DFT results

Within r²SCAN, Zr2S (Pnnm) is found to have an average Bader volume of Zr of 17.8 Å^3 and an average Bader volume of S of 20.3 Å^3.

SrBi2O4 (I41, no. 80) was studied in r²SCAN, where its elastic constant C16 equals -6.0 GPa.

Pt2Te3S (C2/m) was studied in r2SCAN+rVV10, where its elastic constant C46 equals -12.7 GPa.

Sc2PdAg (P4/mmm, no. 123) was studied in r²SCAN, where its imaginary part of the interband dielectric function at 3 eV equals 6.9 and its imaginary part of the interband dielectric function at 5 eV equals 10.

Within r²SCAN, LaNi3 (R-3m) is found to have an average Bader volume of La of 22.4 Å^3 and an average Bader volume of Ni of 15.4 Å^3.

Within r²SCAN, Sr2Ir2Sn (C2/c, no. 15) is found to have an electric field gradient Vzz at Sr of 9.23 ×10²¹ V/m², an EFG asymmetry parameter η at the Sr site of 0.78, a size of the Sr NMR quadrupolar coupling CQ of 68.1 MHz, a position of the highest-frequency peak in the strontium NQR spectrum of 10.8 MHz, an electric field gradient Vzz at Sn of -16.6 ×10²¹ V/m² and an EFG asymmetry parameter η at the Sn site of 0.21.

YInSeS (P-6m2, no. 187) was studied in r2SCAN+rVV10, where its Y–S nearest-neighbor distance equals 2.75 Å, its Y–Se nearest-neighbor distance equals 2.85 Å, its In–S nearest-neighbor distance equals 3.20 Å and its In–Se nearest-neighbor distance equals 3.24 Å.

AgAu4 (I4/m, no. 87) was studied in r²SCAN, where its 450 nm reflectance equals 42 %, its 550 nm reflectance equals 69 %, its 633 nm reflectance equals 92 % and its 650 nm reflectance equals 93 %.

Within r²SCAN, Rh7Pt4Ga (P-1, no. 2) is found to have a 4d orbital population per Rh atom (occupied states) of 8.2, a band center ε_4d − EF of occupied Rh states of -2.89 eV, a 5d orbital population per Pt atom (occupied states) of 8.9, a band center ε_5d − EF of occupied Pt states of -3.79 eV, a 4s orbital population per Ga atom (occupied states) of 1.1 and a band center ε_4s − EF of occupied Ga states of -7.70 eV.

Within r2SCAN+rVV10, KAuTe (P63/mmc) is found to have a real part of the relative permittivity at 633 nm of 6.3 and an imaginary part of the dielectric constant at a wavelength of 633 nm of 3.6.

Within r²SCAN, Sc2CoPdC (P4/mmm, no. 123) is found to have an average Bader volume of Sc of 10.5 Å^3, an average Bader volume of Co of 14.8 Å^3, an average Bader volume of Pd of 26.2 Å^3 and an average Bader volume of C of 12.5 Å^3.

Within r²SCAN, CrRh5Cu2 (I4/mmm, no. 139) is found to have a μ_Cr of 2.53 μB and a μ_Cu of -0.05 μB.